Calculated properties

Compound  Symmetry  Theory  Result
TiTa2Se2S4  P3m1  r2SCAN+rVV10  3d-projected local density of states at the Fermi level per eV per titanium atom 0.028; 5d-projected local density of states at the Fermi level per eV per tantalum atom 1.13; 4p-projected local density of states at the Fermi level per eV per selenium atom 0.015; 3p-projected local density of states at the Fermi level per eV per sulfur atom 0.14
LiEuTiO4  Pbcm  r²SCAN  electric field gradient (EFG) Vzz at lithium nuclei 0.183 ×10²¹ V/m²; electric field gradient asymmetry η at the lithium nucleus 0.14; modulus of the lithium nuclear quadrupole coupling e²Qq/h 0.177 MHz; maximum lithium nuclear quadrupole resonance (NQR) frequency 0.089 MHz; electric field gradient (EFG) Vzz at titanium nuclei 1.86 ×10²¹ V/m²; electric field gradient asymmetry η at the titanium nucleus 0.64
KPtO2  Cmcm  r2SCAN shifted to the HSE06 gap  refractive index along the a axis at 589 nm 1.71; index of refraction for b-polarized light (589 nm) 2.08; refractive index along the c axis at 589 nm 1.47
Ba16Rh3Au5  Cm  r²SCAN  closest Ba–Rh contact distance 3.03 Å; closest Ba–Au contact distance 3.22 Å
Ta6WMo5  Immm  r²SCAN  ΔHf -0.2 eV/atom
KCaAlF6  Imma  r²SCAN  mean net atomic charge of K from Bader analysis 0.92 e; mean net atomic charge of Ca from Bader analysis 1.69 e; mean net atomic charge of Al from Bader analysis 2.64 e; mean net atomic charge of F from Bader analysis -0.88 e
MnTh2N4  I4/mmm  r²SCAN  mn* parallel to the (001) plane 0.29 m₀; effective mass of electrons along the crystallographic c axis 0.82 m₀
ErMo(CN)8·4H2O  P4/nmm  r2SCAN+rVV10  B/G ratio 2.27; longitudinal wave velocity 5.23 km/s; shear sound velocity 2.75 km/s; mean acoustic wave velocity 3.08 km/s; Debye temp. 382 K; minimum phonon thermal conductivity 1.0 W/(m K)
WFe2B4  Immm  r²SCAN  real permittivity ε′ at 633 nm 5.6; imaginary part of the dielectric function at 633 nm 25
Cs2AcPu3O12  C2/m  r2SCAN+U  mean net atomic charge of Cs from Bader analysis 0.90 e; mean net atomic charge of Ac from Bader analysis 2.36 e; mean net atomic charge of Pu from Bader analysis 2.72 e; mean net atomic charge of O from Bader analysis -1.03 e
La3Zn8Al3  Immm  r²SCAN  energy width ΔE of the hyperbolic window 0.00 eV; mean interband ε″ (800–2500 nm) 48
BiIn3Se6  P21/m  r2SCAN+rVV10  electron DOS effective mass 0.55 m₀; CB effective density of states at 300 K 1e+19 cm⁻³; energy offset of the second conduction band from the first 0.30 eV; hole mass 1.6 m₀; valence-band density-of-states effective mass 2.3 m₀; effective density of states in the valence band at 300 K 8.9e+19 cm⁻³
C8H10Br2N6Zn  P-1  r2SCAN+rVV10  electron effective mass 5.40 m₀
Ni5ZnGa4  P4/mmm  r²SCAN  n(Ni 3d) per atom summed over filled states 9.0; occupied Ni 3d band center relative to the Fermi level -2.13 eV; n(Zn 3d) per atom summed over filled states 10; occupied Zn 3d band center relative to the Fermi level -7.53 eV; n(Ga 4s) per atom summed over filled states 1.1; occupied Ga 4s band center relative to the Fermi level -7.87 eV
BaAgSb  R3m  r2SCAN+rVV10  Fermi-level DOS including spin-orbit effects 0.02 per eV per atom
Ru5Si3  Cm  r²SCAN  free-carrier plasma frequency 2.43 eV; r.m.s. Fermi speed 2.27 ×10⁵ m/s; ρ0λ product 20.8 ×10⁻¹⁶ Ω m²; minimum plasma frequency 2.07 eV; highest plasma frequency ωp in any direction 2.94 eV; product of bulk resistivity and mean free path (ρ0λ) along the optimal axis 15.9 ×10⁻¹⁶ Ω m²
La4Sn2Si  C2/m  r²SCAN  n(Sn 5p) per atom summed over filled states 2.9; occupied Sn 5p band center relative to the Fermi level -1.70 eV; n(Si 3p) per atom summed over filled states 2.9; occupied Si 3p band center relative to the Fermi level -1.60 eV
Dy2SnS5  Pbam  r²SCAN  11 component of the elastic stiffness tensor in Voigt notation 130 GPa; 12 component of the elastic stiffness tensor in Voigt notation 51.7 GPa; 13 component of the elastic stiffness tensor in Voigt notation 44.5 GPa; 22 component of the elastic stiffness tensor in Voigt notation 163 GPa; 23 component of the elastic stiffness tensor in Voigt notation 65.4 GPa; 33 component of the elastic stiffness tensor in Voigt notation 169 GPa
Hf2Cu2Al  P4/mbm  r²SCAN  energy width ΔE of the hyperbolic window 0.00 eV; mean interband ε″ (800–2500 nm) 38
Sr3Ga2Ge2  Immm  r²SCAN  average atomic basin volume of strontium from Bader analysis 21.5 Å³; average atomic basin volume of gallium from Bader analysis 25.6 Å³; average atomic basin volume of germanium from Bader analysis 38.2 Å³
CaRu2  P6_3/mmc  r²SCAN  calculated band gap Eg 0.0 eV
KNiAsCl6  P312  r2SCAN+U+rVV10  closest Ni–Cl contact distance 2.41 Å; closest As–Cl contact distance 2.50 Å; closest K–Cl contact distance 3.07 Å
Rb4RuH6  R-3c  HSE  calculated band gap Eg 1.7 eV
BaCaPdSi3  Fmmm  r²SCAN  bare Drude plasma energy 2.62 eV; smallest principal Drude plasma energy ħω_p 1.46 eV; lowest plasmon frequency 12.21 eV; solar absorptance of an opaque sample 56 %; daylight transmittance of a 10 nm film 45 %; energy width ΔE of the hyperbolic window 0.00 eV
PbSe  P63/mmc  r2SCAN+rVV10  energy spacing of the two uppermost valence bands 0.87 eV
Pt3In2Bi  Cmcm  r²SCAN  real permittivity ε′ at 633 nm -7.4; imaginary part of the dielectric function at 633 nm 15
Ti2Pt2SnGe  Pm  r2SCAN + spin-orbit coupling  bandgap (r2SCAN, SOC included) 0.89 eV
Li2TlF5  Cmcm  r2SCAN shifted to the HSE06 gap  E_onset (direct absorption, α = 1/μm) 5.39 eV; calculated absorption onset energy minus bandgap 0.56 eV; E_onset (direct absorption, α = 10/μm) 5.78 eV; coefficient of direct absorption for 589 nm light 0.00 per μm; ideal solar cell efficiency η (thickness L = 0.5 μm, direct absorption) 0.0 %
Y4Mg7Si6  C2/m  r²SCAN  4d-projected local density of states at the Fermi level per eV per yttrium atom 1.00; 3p-projected local density of states at the Fermi level per eV per silicon atom 0.18
La5NiAu2  Pbam  r²SCAN  5d-projected local density of states at the Fermi level per eV per lanthanum atom 1.34; 4f-projected local density of states at the Fermi level per eV per lanthanum atom 0.14; 3d-projected local density of states at the Fermi level per eV per nickel atom 0.28; 5d-projected local density of states at the Fermi level per eV per gold atom 0.079
CsLiCeBr6  P-31c  r2SCAN+rVV10  modulus of the lithium nuclear quadrupole coupling e²Qq/h 0.0090 MHz; maximum lithium nuclear quadrupole resonance (NQR) frequency 0.0045 MHz; electric field gradient (EFG) Vzz at cerium nuclei -0.26 ×10²¹ V/m²; electric field gradient asymmetry η at the cerium nucleus 0.00; electric field gradient (EFG) Vzz at bromine nuclei 7.74 ×10²¹ V/m²; electric field gradient asymmetry η at the bromine nucleus 0.62
C8H8N4S  P-1  HSE  calculated band gap Eg 3.3 eV